Calculations on VCoSi (R-3m) with DFT (r2SCAN) yield a second-order elastic constant C<sub>33</sub> of 311.3 GPa, a second-order elastic constant C<sub>44</sub> of 113.6 GPa, a Poisson's ratio ν<sub>H</sub> in the Hill approximation of 0.292, a polycrystalline longitudinal elastic wave velocity v<sub>l</sub> of 7.448 km/s, a transverse wave speed c<sub>T</sub> in a polycrystalline solid of 4.036 km/s and a Debye temperature from elastic constants of 565.9 K. Calculations on hexagonal niobium diboride (+2.4% equibiaxial strain in (10-10)) with DFT (PBEsol) yield a cell volume per atom of 9.4 A^3/atom. With DFT (r2SCAN), we obtain for Nb<sub>2</sub>Si<sub>3</sub>C<sub>5</sub> (I-4m2, no. 119) (-3.6% equibiaxial strain in (001)) a mean density of states in a window of roughly ±0.2 eV centred on E<sub>F</sub> of 0.267 states/eV per atom, an energy relative to the unstrained structure of 36.55 meV/atom and a mean biaxial stress (tension positive) of -14.14 GPa. Calculations on TiCo<sub>7</sub> (Fm-3m, no. 225) with vdW-DF2 yield a net spin moment of 0.93 Bohr magnetons per atom. With DFT (r2SCAN), we obtain for InGa<sub>3</sub>PAs<sub>3</sub> (P3m1, no. 156) a ΔH<sub>f</sub> of -0.40 eV/atom. Calculations on Li<sub>7</sub>Cu (Fmmm, no. 69) with vdW-DF2 yield a calculated E<sub>g</sub> of 0.00 eV. Calculations on Sc<sub>2</sub>Ti<sub>2</sub>PSb (I4mm, no. 107) with SevenNet-l3i5 (machine-learned potential) yield a ΔH<sub>f</sub> of -0.87 eV/atom. Calculations on Cs<sub>3</sub>Cl<sub>2</sub>Br (P-6m2, no. 187) (+1.6% strain applied along the [0001] axis) with DFT (PBEsol) yield a cell volume per atom of 42.7 A^3/atom. With HSE12s, we obtain for Mg6Co2Ag (P-3m1) a cell volume per atom of 18.9 A^3/atom. With hybrid DFT (HSE06), we obtain for Cs<sub>2</sub>AgSbF<sub>6</sub> (Fm-3m, no. 225) a calculated E<sub>g</sub> of 3.69 eV. Calculations on PbSn<sub>2</sub>Cd<sub>2</sub>Te<sub>5</sub> (I4mm, no. 107) with DFT (r2SCAN) yield a ΔH<sub>f</sub> of -0.35 eV/atom. Calculations on CoPtCuAl<sub>6</sub> (P4mm, no. 99) with TASK yield a mean density of states in a window of roughly ±0.2 eV centred on E<sub>F</sub> of 0.414 states/eV per atom. With DFT (PBEsol), we obtain for La3CeCu2O8 (Amm2) (at 4 GPa) a maximum site-projected spin moment of 0.029 μB. With r2SCAN+D3(BJ), we obtain for ScAl3S4F4 (P3m1) (on the lattice of Al3GaS4F4) (remark: doubtful) a m<sub>h</sub>* (harmonic average over directions) of 2.791 mₑ. With DFT (PBEsol), we obtain for thoreaulite (Ta<sub>2</sub>SnO<sub>6</sub>) (under an applied pressure of 5 GPa) (remark: doubtful) a conduction-band effective mass of 1.40 mₑ. With hybrid DFT (HSE06), we obtain for TiSnPtS6 (P3m1) a calculated E<sub>g</sub> of 1.02 eV. With r2SCAN+D3(BJ)+SOC, we obtain for In3Al5As3Sb5 (R3m) (remark: doubtful: it includes the strain energy of another functional's geometry) a ΔH<sub>f</sub> of -0.28 eV/atom. Calculations on CaCo<sub>2</sub>AsP (I4mm, no. 107) with HISS yield a net spin moment of 0.34 Bohr magnetons per atom. Calculations on Zn4S2SeTe (Fmm2) with hybrid DFT (HSE06) yield a calculated E<sub>g</sub> of 2.32 eV. Calculations on Ba2IrNiO6 (Fm-3m) with hybrid DFT (HSE06) (remark: doubtful: it includes the strain energy of another functional's geometry) yield a ΔH<sub>f</sub> of -1.79 eV/atom. Calculations on Ca<sub>3</sub>Ag<sub>2</sub>Sn (P4/mmm, no. 123) with HISS yield a calculated E<sub>g</sub> of 0.00 eV. With DFT (r2SCAN), we obtain for TiPtNi<sub>2</sub>Ge<sub>2</sub> (P4mm, no. 99) a ρ of 10.13 g/cm³, a mean nearest-neighbor separation of 2.418 Å, a unit cell dimension a of 3.678 Å, a c-axis lattice parameter of 6.130 Å and a mean distance d<sub>avg</sub> of the 13 nearest atoms from the Pt site of 2.879 Å. Calculations on K2CaCl4 (I4/mmm) with DFT (r2SCAN) yield a conduction-band effective mass of 0.47 mₑ. With AM05, we obtain for BaCaAu<sub>2</sub>As<sub>2</sub> (P-3m1, no. 164) a ΔH<sub>f</sub> of -0.93 eV/atom.